First-principles data

With r2SCAN, we obtain for orthorhombic GdIrCu [Imma] a mean Bader basin volume (Gd) of 16.2 Å³, a mean Bader basin volume (Ir) of 21.7 Å³ and a mean Bader basin volume (Cu) of 13.6 Å³.
With r2SCAN+rVV10, we obtain for rhombohedral Cs₁₂PaO₇ [R-3] a mean Bader basin volume (Cs) of 60.5 Å³, a mean Bader basin volume (Pa) of 16.0 Å³ and a mean Bader basin volume (O) of 18.9 Å³.
Calculations on orthorhombic MgFeB₄ [Cmmm] with r2SCAN yield a mean Bader basin volume (Mg) of 4.9 Å³, a mean Bader basin volume (Fe) of 9.3 Å³ and a mean Bader basin volume (B) of 9.2 Å³.
With r2SCAN, we obtain for monoclinic Rb₂YbP₂O₇ [C2/c] a mean Bader basin volume (Rb) of 24.6 Å³, a mean Bader basin volume (Yb) of 15.3 Å³, a mean Bader basin volume (P) of 2.9 Å³ and a mean Bader basin volume (O) of 16.3 Å³.
Calculations on monoclinic Ca₈Cu₂Al [C2/m] with r2SCAN yield a mean Bader basin volume (Ca) of 20.2 Å³, a mean Bader basin volume (Cu) of 57.5 Å³ and a mean Bader basin volume (Al) of 70.0 Å³.
Calculations on C8H16CuN8Pt [P-1] with r2SCAN+rVV10 yield a mean Bader basin volume (Cu) of 9.9 Å³, a mean Bader basin volume (Pt) of 22.3 Å³, a mean Bader basin volume (C) of 9.4 Å³, a mean Bader basin volume (N) of 16.8 Å³ and a mean Bader basin volume (H) of 5.1 Å³.
Calculations on Rh4Si3Sb [Pm] with r2SCAN yield a mean Bader basin volume (Rh) of 17.1 Å³, a mean Bader basin volume (Si) of 11.7 Å³ and a mean Bader basin volume (Sb) of 17.4 Å³.
Calculations on monoclinic ZnP₄O₁₁ [P2₁/c] with r2SCAN yield a mean Bader basin volume (Zn) of 8.4 Å³, a mean Bader basin volume (P) of 2.9 Å³ and a mean Bader basin volume (O) of 16.4 Å³.
With r2SCAN, we obtain for LaZr [Pbcm] a mean Bader basin volume (La) of 32.5 Å³ and a mean Bader basin volume (Zr) of 29.1 Å³.
With r2SCAN+U, we obtain for tetragonal trirutile CrTa₂O₆ a mean Bader basin volume (Cr) of 8.4 Å³, a mean Bader basin volume (Ta) of 9.3 Å³ and a mean Bader basin volume (O) of 12.5 Å³.
With r2SCAN, we obtain for trigonal Sc₂HfIr₂ [P-3m1] a mean Bader basin volume (Sc) of 11.6 Å³, a mean Bader basin volume (Hf) of 14.4 Å³ and a mean Bader basin volume (Ir) of 30.4 Å³.
With r2SCAN, we obtain for tetragonal ScZn₂Al₂ [I4/mmm] a mean Bader basin volume (Sc) of 12.9 Å³, a mean Bader basin volume (Zn) of 24.1 Å³ and a mean Bader basin volume (Al) of 12.0 Å³.
Calculations on YZnAl2 [Cmcm] with r2SCAN yield a mean Bader basin volume (Y) of 16.8 Å³, a mean Bader basin volume (Zn) of 24.4 Å³ and a mean Bader basin volume (Al) of 17.8 Å³.
With r2SCAN, we obtain for monoclinic Ca₃Er₂UN₆ [C2/m] a mean Bader basin volume (Ca) of 12.2 Å³, a mean Bader basin volume (Er) of 13.3 Å³, a mean Bader basin volume (U) of 15.1 Å³ and a mean Bader basin volume (N) of 15.9 Å³.
Calculations on orthorhombic ZrMn₂GeC [Cmcm] with r2SCAN yield a mean Bader basin volume (Zr) of 13.5 Å³, a mean Bader basin volume (Mn) of 11.9 Å³, a mean Bader basin volume (Ge) of 18.4 Å³ and a mean Bader basin volume (C) of 13.3 Å³.
Calculations on orthorhombic Ti₂Zn₂Ga [Cmmm] with r2SCAN yield a mean Bader basin volume (Ti) of 12.1 Å³, a mean Bader basin volume (Zn) of 17.4 Å³ and a mean Bader basin volume (Ga) of 18.6 Å³.